First-principles data

[r2SCAN+rVV10] BCl3 adsorbate on a fluorinated m-HfO2(-111) slab, 18.3 F atoms/nm², not dissociated, surface concentration 0.76E14 cm-2 (remark: the surface is metastable, as it has a lower form): slab deformation energy = 0.03 eV, adsorbate deformation energy = 0.01 eV, adsorbate-slab interaction energy, excluding deformation energies = -0.48 eV, E_c^nl contribution to E_ads = -0.31 eV, ZPE change on adsorption = 0.01 eV, highest harmonic wavenumber of the adsorbate = 972 cm⁻¹
[a collision-limit estimate on CCSD(T)//PBE0-D3(BJ)] gas-phase reaction InMeF2 → InMeF + F (remark: not checked against measurements): upper bound on log10(k∞/s⁻¹) at 200 °C = -33.3, upper bound on log10(k∞/s⁻¹) at 300 °C = -24.4, upper bound on log10(k∞/s⁻¹) at 400 °C = -18.1
[transition-state theory on r2SCAN-D4//PBE0-D3(BJ) with Lindemann falloff] gas-phase reaction Zn(N(CH3)2)(C2H5) → ZnH(N(CH3)2) + C2H4 (remark: the same calculation in ωB97M-V missed its lab check on main-group rates): log₁₀ of the unimolecular rate constant k_uni (s⁻¹) at 300 °C in 100 Pa of N2 = -5.0
[LAK on r2SCAN geometries] gallium zinc oxide (amorphous, 1 Ga per 1 Zn), Ga atom (bonded to 4 O; 3.44 Å from the defect) at an O vacancy holding one H (charge -1; as H on metal; the missing O was bonded to 2 Ga and 2 Zn; nearest metals Zn at 1.9 Å, Ga at 2.1 Å, Ga at 2.1 Å, Zn at 2.2 Å and Zn at 3.2 Å) (remark: such values missed their lab check; a learned potential made the glass; metals trap two of the electrons, and in HSE06 such forms are almost never as stable as charge +1): ⁷¹Ga quadrupolar coupling constant C_Q = 16.0 MHz
[scalar-relativistic r2SCAN] Si + Cd system (two neutral atoms in free space), positive sign corresponds to δ+ on Cd, lowest electronic state obtained: dipole moment with the atoms 0.5 Å apart = 0.47 D, dipole moment with the atoms 0.6 Å apart = 1.57 D, dipole moment with the atoms 0.7 Å apart = 2.21 D, dipole moment with the atoms 0.8 Å apart = 1.69 D, dipole moment with the atoms 0.9 Å apart = 0.86 D, dipole moment with the atoms 1 Å apart = -0.82 D
[r²SCAN] a-In–Ga–Zn–O with cation ratio In:Ga:Zn = 5:1:6, O atom (bonded to 4 In; to 3 In and 1 Ga without the defect; 3.74 Å from the defect) at an O vacancy holding one H (charge -1; as H on metal; the missing O was bonded to 1 In, 1 Ga and 2 Zn; nearest metals Zn at 2.0 Å, In at 2.1 Å, Zn at 2.3 Å, Ga at 2.4 Å and Zn at 2.9 Å) (remark: such values missed their lab check; a learned potential made the glass; it may ionize in a larger cell; metals trap two of the electrons, and in HSE06 such forms are almost never as stable as charge +1): C_Q (e²qQ/h) of ¹⁷O = -2.09 MHz, electric field gradient asymmetry parameter = 0.78
[ωB97M-V/SMD//B3LYP-D4 with no outer waters] dication [Fe(C2H7O7P2)(H2O)4]²⁺ in water, octahedral, sextet, ligand bound by 2 phosphoryl O, protonated at alcohol O and phosphoryl O ×3; ligand, in any protonation state: 1-hydroxyethane-1,1-diphosphonate: orbital energy of the HOMO = -10.684 eV, lowest unoccupied molecular orbital (LUMO) energy (state may be diffuse) = -2.097 eV, ΔE_solv (continuum model) = -905.0 kJ/mol, μ about the COM = 18.16 D
[HISS] oxygen-vacancy–sulfur complex near the interface of an amorphous HfO2 film on amorphous In3GaZn2O8, 0.5 angstroms inside the In3GaZn2O8 (amorphous) from interface 1 (remark: one site in one model; one charge is only metastable; the glass itself may hold the carrier; includes a wider rearrangement of the stack; the same calculation in HSE06 missed its lab check): thermodynamic charge-state transition energy (+4/+3) measured from the valence band top of amorphous In3GaZn2O8 = 3.55 eV
[PBEsol (partly with r2SCAN force constants) + T-matrix and Boltzmann transport] zinc-blende indium arsenide (F-43m), Fe replacing In (FeIn), defect conc. 1E20/cm³, zero charge, 5 unpaired e⁻ (remark: the same calculation in r2SCAN missed its lab check; leaves out scattering by the defect's spin or reorientation; the host's gap nearly or wholly closes in this functional): κ_L reduction at 300 K = 26 %, Δ(1/κ) at 300 K = 17 m K/kW
[ωB97M-V/SMD//B3LYP-D4] reaction in which HF2⁻ cleaves the Si–O bond of the borosilicate glass model fragment Si(OH)3-OB(OH)2 in an aqueous medium, explicit solvation by 3 further H2O, 1 mol dm⁻³ etchant, associative mechanism as an alternative to the lowest route found (remark: this method missed its lab check): Gibbs free energy barrier at 25 °C (largest rise from the reactants or any preceding minimum) = 36.2 kJ/mol
[DD-r2SCAN] wurtzite gallium nitride (P63mc), Ru interstitial (Ru_i), total magnetization (μB): 1 for q = +1, 0 for q = 0, metastable minimum for q = 0 (remark: one charge is never the lowest (negative U)): mass-weighted atomic displacement between the relaxed +1 and 0 charge states = 6.60 amu^½ Å, maximum atomic displacement between charge states +1 and 0 = 0.46 Å
[HSE06 on r2SCAN geometries] InGaZnO4 in the amorphous state, O atom (bonded to 1 In, 1 Ga and 1 Zn at 1.83 to 2.14 Å), quenched structure 8, no defects (remark: such values missed their lab check; a learned potential made the glass): C_Q (e²qQ/h) of ¹⁷O = 4.90 MHz
[HSE06 on r2SCAN geometries] Ga2O3 in the amorphous state, Ga atom (bonded to 4 O; 3.29 Å from the defect) at interstitial H (charge -1; as a hydroxyl; nearest metals Ga at 2.2 Å, Ga at 2.7 Å, Ga at 3.0 Å, Ga at 3.2 Å and Ga at 3.3 Å) (remark: such values missed their lab check; a learned potential made the glass; metals trap two of the electrons, and in HSE06 such forms are almost never as stable as charge +1; includes a lasting rearrangement of the glass): ⁷¹Ga quadrupolar coupling constant C_Q = -15.0 MHz
[r2SCAN with a full core hole] amorphous In-Ga-Zn oxide (In:Ga:Zn = 2:1:2), O atom (neighbours Ga at 1.86 Å (which has 4 O), Ga at 1.92 Å (5 O), Zn at 1.97 Å (4 O)), defect-free, quenched sample 1, 1 eV broadening, energy scale calibrated to ZnO's measured peak (remark: such values missed their lab check; a learned potential made the glass): O K-edge absorption onset at a cross section of 0.25 Mb = 532.60 eV, center of gravity of the O K-edge absorption from 528 to 548 eV = 538.67 eV, E_peak of the O K-edge absorption (single peak) = 535.5 eV
[PBE0-D3(BJ)//ωB97X-D3(BJ)] dissociative attachment process e + WO2 → O + WO⁻ in the gas phase (remark: not checked against measurements): 0 K thermochemical threshold energy = 5.70 eV
[GGA-PBEsol] pseudomorphic Ru on clean cubic TaN(100) (remark: the same calculation in r2SCAN+rVV10 missed its lab check on wetting; depends on the slab's thickness, as the crystal is unstable; a layer relaxed to another structure in this method; a soft, vacancy-free slab, unlike the real crystal; the slab's layers can slide, which moves energies by 0.2 eV): energy cost per film atom of growing monolayer 1 from strain-free bulk metal (negative when wetting is favoured) = 1.16 eV, γ(1 ML/substrate) − γ(bare substrate), with μ_metal = E_bulk = 1.93 J/m^2, adsorption energy per atom of the first monolayer, free-atom reference (positive = exothermic) = 6.61 eV